First-principles data

Task: estimate the EAM (force field) result for Co₃Ni₄Pd (P2/m, monoclinic).
Answer: volume 12 Å³ per atom